DFT results

* hydroxylated rutile SnO2(110), with 4.7 terminal OH and 4.7 bridging OH per nm², ordered monolayer of the aminosilane C14H16F17NSi (O-H* + R-SiMe2(NMe2) → O-SiMe2R* + HNMe2, R = 1H,1H,2H,2H-perfluorodecyl), 2.33 molecules per nm², 1 per cell: optB88-vdW on rev-vdW-DF2 geometries (remark: not checked against measurements; sensitive to the slab's thickness) reaction energy per molecule (from the uncoated surface and the gas, negative if favourable) -1.82 eV
* pristine (100) face of MgO, ordered monolayer of the thiol C18H38S (R-SH → RS* + H*, R = octadecyl, H* on a surface anion), 3.25 molecules per nm², 2 per cell: rev-vdW-DF2 (remark: not checked against measurements; protons moved, so the layer isn't quite the equation's product) reaction energy per molecule (from the uncoated surface and the gas, negative if favourable) -1.98 eV, reaction energy per area (from the uncoated surface and the gas, negative if favourable) -6.4 eV/nm²
* bare AlN(10-10), ordered monolayer of the phosphonic acid C12H11O3P (R-PO(OH)2 → RPO3H* + H*, R = biphenyl-4-yl, H* on a surface anion), 4.32 molecules per nm², 2 per cell: BEEF-vdW on rev-vdW-DF2 geometries (remark: not checked against measurements; protons moved, so the layer isn't quite the equation's product; the molecules pull a cation off the surface, and may etch it) reaction energy per molecule (from the uncoated surface and the gas, negative if favourable) -5.65 eV
* bare Ir(111) surface, ordered monolayer of the sulfonic acid C8H18O3S (R-SO3H → RSO3* + ½ H2, R = octyl), 3.93 molecules per nm², 1 per cell: r2SCAN+rVV10 on rev-vdW-DF2 geometries (remark: not checked against measurements; a thicker slab probably binds a little more strongly) reaction energy per molecule (from the uncoated surface and the gas, negative if favourable) -1.76 eV